Formula & System & Method & Remark & Result \\
\hline
gaseous NbO(OMe)2 & name: dimethoxooxoniobium & G0W0@ωB97X-D3(BJ)//ωB97X-D3(BJ) & not checked against measurements & binding energy of the occupied level numbered 7 from the HOMO, degenerate sets counted once 15.6 eV; binding energy of the occupied level numbered 8 from the HOMO, degenerate sets counted once 15.6 eV; binding energy of the occupied level numbered 9 from the HOMO, degenerate sets counted once 15.8 eV; binding energy of the occupied level numbered 10 from the HOMO, degenerate sets counted once 15.9 eV; binding energy of the occupied level numbered 11 from the HOMO, degenerate sets counted once 16.1 eV; binding energy of the occupied level numbered 12 from the HOMO, degenerate sets counted once 22.3 eV \\
gaseous TiCl3(OSiMe3) & name: trichloro(trimethylsiloxo)titanium & G0W0@ωB97X-D3(BJ)//ωB97X-D3(BJ) & not checked against measurements & binding energy of the occupied level numbered 7 from the HOMO, degenerate sets counted once 13.6 eV; binding energy of the occupied level numbered 8 from the HOMO, degenerate sets counted once 13.9 eV; binding energy of the occupied level numbered 9 from the HOMO, degenerate sets counted once 14.0 eV; binding energy of the occupied level numbered 10 from the HOMO, degenerate sets counted once 14.5 eV; binding energy of the occupied level numbered 11 from the HOMO, degenerate sets counted once 14.9 eV; binding energy of the occupied level numbered 12 from the HOMO, degenerate sets counted once 15.2 eV \\
gaseous GeCl3Br & name: bromotrichlorogermane & G0W0@ωB97X-D3(BJ)//ωB97X-D3(BJ) & - & binding energy of the occupied level numbered 7 from the HOMO, degenerate sets counted once 18.5 eV \\
gaseous CoCl2(py) & name: dichloro(pyridine)cobalt & G0W0@ωB97X-D3(BJ)//ωB97X-D3(BJ) & not checked against measurements & binding energy of the occupied level numbered 7 from the HOMO, degenerate sets counted once 10.9 eV; binding energy of the occupied level numbered 8 from the HOMO, degenerate sets counted once 10.9 eV; binding energy of the occupied level numbered 9 from the HOMO, degenerate sets counted once 11.0 eV; binding energy of the occupied level numbered 10 from the HOMO, degenerate sets counted once 11.3 eV; binding energy of the occupied level numbered 11 from the HOMO, degenerate sets counted once 11.4 eV; binding energy of the occupied level numbered 12 from the HOMO, degenerate sets counted once 11.4 eV \\
gaseous Se(NMe2)(OH) & name: (dimethylamido)(hydroxo)selenium & G0W0@ωB97X-D3(BJ)//ωB97X-D3(BJ) & - & binding energy of the occupied level numbered 7 from the HOMO, degenerate sets counted once 14.3 eV; binding energy of the occupied level numbered 8 from the HOMO, degenerate sets counted once 15.5 eV; binding energy of the occupied level numbered 9 from the HOMO, degenerate sets counted once 15.7 eV; binding energy of the occupied level numbered 10 from the HOMO, degenerate sets counted once 16.0 eV; binding energy of the occupied level numbered 11 from the HOMO, degenerate sets counted once 16.9 eV; binding energy of the occupied level numbered 12 from the HOMO, degenerate sets counted once 19.7 eV \\
gaseous MoCp2(OMe) & name: bis(cyclopentadienyl)(methoxo)molybdenum & G0W0@ωB97X-D3(BJ)//ωB97X-D3(BJ) & not checked against measurements & binding energy of the occupied level numbered 7 from the HOMO, degenerate sets counted once 9.4 eV; binding energy of the occupied level numbered 8 from the HOMO, degenerate sets counted once 9.6 eV; binding energy of the occupied level numbered 9 from the HOMO, degenerate sets counted once 9.8 eV; binding energy of the occupied level numbered 10 from the HOMO, degenerate sets counted once 9.8 eV; binding energy of the occupied level numbered 11 from the HOMO, degenerate sets counted once 10.1 eV; binding energy of the occupied level numbered 12 from the HOMO, degenerate sets counted once 10.3 eV \\
gaseous TiCpBr & name: bromo(cyclopentadienyl)titanium & G0W0@ωB97X-D3(BJ)//ωB97X-D3(BJ) & not checked against measurements & binding energy of the occupied level numbered 7 from the HOMO, degenerate sets counted once 10.9 eV; binding energy of the occupied level numbered 8 from the HOMO, degenerate sets counted once 13.7 eV; binding energy of the occupied level numbered 9 from the HOMO, degenerate sets counted once 13.9 eV; binding energy of the occupied level numbered 10 from the HOMO, degenerate sets counted once 14.3 eV; binding energy of the occupied level numbered 11 from the HOMO, degenerate sets counted once 18.1 eV; binding energy of the occupied level numbered 12 from the HOMO, degenerate sets counted once 18.6 eV \\
gaseous Ru(allyl)I(CO) & name: (allyl)(carbonyl)iodoruthenium & G0W0@ωB97X-D3(BJ)//ωB97X-D3(BJ) & not checked against measurements & binding energy of the occupied level numbered 7 from the HOMO, degenerate sets counted once 10.9 eV; binding energy of the occupied level numbered 8 from the HOMO, degenerate sets counted once 12.4 eV; binding energy of the occupied level numbered 9 from the HOMO, degenerate sets counted once 14.4 eV; binding energy of the occupied level numbered 10 from the HOMO, degenerate sets counted once 15.5 eV; binding energy of the occupied level numbered 11 from the HOMO, degenerate sets counted once 15.7 eV; binding energy of the occupied level numbered 12 from the HOMO, degenerate sets counted once 15.8 eV \\
gaseous SiMe2Cl2 & name: dichlorodimethylsilane & G0W0@ωB97X-D3(BJ)//ωB97X-D3(BJ) & - & binding energy of the occupied level numbered 7 from the HOMO, degenerate sets counted once 15.2 eV; binding energy of the occupied level numbered 8 from the HOMO, degenerate sets counted once 17.0 eV \\
gaseous TaF5(NH3) & name: amminepentafluorotantalum & G0W0@ωB97X-D3(BJ)//ωB97X-D3(BJ) & not checked against measurements & binding energy of the occupied level numbered 7 from the HOMO, degenerate sets counted once 16.7 eV; binding energy of the occupied level numbered 8 from the HOMO, degenerate sets counted once 17.0 eV; binding energy of the occupied level numbered 9 from the HOMO, degenerate sets counted once 17.3 eV; binding energy of the occupied level numbered 10 from the HOMO, degenerate sets counted once 19.2 eV; binding energy of the occupied level numbered 11 from the HOMO, degenerate sets counted once 30.2 eV; binding energy of the occupied level numbered 12 from the HOMO, degenerate sets counted once 35.9 eV \\
gaseous TeO2Br & name: bromodioxotellurium & G0W0@ωB97X-D3(BJ)//ωB97X-D3(BJ) & not checked against measurements & binding energy of the occupied level numbered 7 from the HOMO, degenerate sets counted once 12.0 eV; binding energy of the occupied level numbered 8 from the HOMO, degenerate sets counted once 12.4 eV; binding energy of the occupied level numbered 9 from the HOMO, degenerate sets counted once 13.7 eV; binding energy of the occupied level numbered 10 from the HOMO, degenerate sets counted once 13.8 eV; binding energy of the occupied level numbered 11 from the HOMO, degenerate sets counted once 14.2 eV; binding energy of the occupied level numbered 12 from the HOMO, degenerate sets counted once 14.5 eV \\
gaseous GeCl3(SMe) & name: trichloro(methanethiolato)germane & G0W0@ωB97X-D3(BJ)//ωB97X-D3(BJ) & - & binding energy of the occupied level numbered 7 from the HOMO, degenerate sets counted once 13.8 eV; binding energy of the occupied level numbered 8 from the HOMO, degenerate sets counted once 14.5 eV; binding energy of the occupied level numbered 9 from the HOMO, degenerate sets counted once 15.8 eV; binding energy of the occupied level numbered 10 from the HOMO, degenerate sets counted once 17.9 eV \\
gaseous W(CO)(PH3) & name: carbonyl(phosphine)tungsten & G0W0@ωB97X-D3(BJ)//ωB97X-D3(BJ) & not checked against measurements & binding energy of the occupied level numbered 7 from the HOMO, degenerate sets counted once 11.5 eV; binding energy of the occupied level numbered 8 from the HOMO, degenerate sets counted once 11.8 eV; binding energy of the occupied level numbered 9 from the HOMO, degenerate sets counted once 13.1 eV; binding energy of the occupied level numbered 10 from the HOMO, degenerate sets counted once 13.1 eV; binding energy of the occupied level numbered 11 from the HOMO, degenerate sets counted once 13.3 eV; binding energy of the occupied level numbered 12 from the HOMO, degenerate sets counted once 13.5 eV \\
gaseous NiO & name: nickel monoxide & G0W0@ωB97X-D3(BJ)//ωB97X-D3(BJ) & not checked against measurements & binding energy of the occupied level numbered 7 from the HOMO, degenerate sets counted once 12.2 eV; binding energy of the occupied level numbered 8 from the HOMO, degenerate sets counted once 13.1 eV; binding energy of the occupied level numbered 9 from the HOMO, degenerate sets counted once 13.3 eV; binding energy of the occupied level numbered 10 from the HOMO, degenerate sets counted once 26.0 eV; binding energy of the occupied level numbered 11 from the HOMO, degenerate sets counted once 27.9 eV \\
gaseous MoF5(NH2) & name: amidopentafluoromolybdenum & G0W0@ωB97X-D3(BJ)//ωB97X-D3(BJ) & not checked against measurements & binding energy of the occupied level numbered 7 from the HOMO, degenerate sets counted once 16.7 eV; binding energy of the occupied level numbered 8 from the HOMO, degenerate sets counted once 16.9 eV; binding energy of the occupied level numbered 9 from the HOMO, degenerate sets counted once 17.2 eV; binding energy of the occupied level numbered 10 from the HOMO, degenerate sets counted once 17.9 eV; binding energy of the occupied level numbered 11 from the HOMO, degenerate sets counted once 18.6 eV; binding energy of the occupied level numbered 12 from the HOMO, degenerate sets counted once 19.1 eV \\
gaseous AsI3 & name: arsenic triiodide & G0W0@ωB97X-D3(BJ)//ωB97X-D3(BJ) & not checked against measurements & binding energy of the occupied level numbered 7 from the HOMO, degenerate sets counted once 21.3 eV; binding energy of the occupied level numbered 8 from the HOMO, degenerate sets counted once 23.2 eV \\